First-principles data

Task: estimate the transition-state theory on RPBE result for a single Cu adatom at a close-packed step of Ni(100) (remark: the same calculation in r2SCAN+rVV10 missed its lab check on barriers).
Answer: rate per path of hopping on the terrace (25 °C) 22000 s⁻¹, rate per path of hopping on the terrace (100 °C) 960000 s⁻¹, rate per path of hopping on the terrace (250 °C) 7e+07 s⁻¹ and rate per path of hopping on the terrace (400 °C) 7.6e+08 s⁻¹

Q: What does rev-vdW-DF2 give for solid Ti2(C7H17N2O)4O2 (C7H17N2O has SMILES CN(C)CC([O-])CN(C)C) (molecular solid with C2/c symmetry, 2-formula-unit primitive cell, idealized ordered version of a disordered crystal)?
A: The mean Ti-O bond length is 1.879 Å, the mean Ti-N bond length is 2.450 Å, the mean bridged Ti-Ti distance is 2.790 Å, the shortest intermolecular H-H contact is 2.17 Å, the shortest intermolecular C-H contact is 2.81 Å and the shortest intermolecular N-C contact is 3.29 Å.

Q: What does HSE06 on r2SCAN geometries give for an O atom (neighbours Zn at 2.01 Å (which has 4 O), In at 2.09 Å (4 O), In at 2.24 Å (5 O), In at 2.30 Å (6 O); 2.6 Å from the defect) at an O vacancy holding one H (charge +1; as H on metal; the missing O was bonded to 3 In and 1 Zn; nearest metals Zn at 2.0 Å, In at 2.3 Å, In at 2.4 Å, In at 2.8 Å and In at 2.8 Å) in a-In–Ga–Zn–O with cation ratio In:Ga:Zn = 5:1:6 (remark: such values missed their lab check; a learned potential made the glass)?
A: The quadrupole coupling C_Q of ¹⁷O is 3.43 MHz and the field-gradient asymmetry η is 0.73.

Task: estimate the r2SCAN+rVV10 result for a parallel-plate capacitor of wurtzite-type Al₀.₈₆B₀.₁₄N(0001) with both Ta(111) plates grounded (8 cation planes thick, ordered alloy with zigzag chains of the rarer cation, bcc Ta strained to fit the film, single domain, at the interface that the polarization points away from) (remark: not checked against measurements; an electrode reconstructed; an interface reacted).
Answer: areal density of contacts from the film's N to the electrode's Ta 19.7 per nm², shortest length of contacts from the film's N to the electrode's Ta 2.05 Å, mean length of contacts from the film's N to the electrode's Ta 2.32 Å, areal density of contacts from the film's B to the electrode's Ta 1.8 per nm², shortest length of contacts from the film's B to the electrode's Ta 2.53 Å and mean length of contacts from the film's B to the electrode's Ta 2.53 Å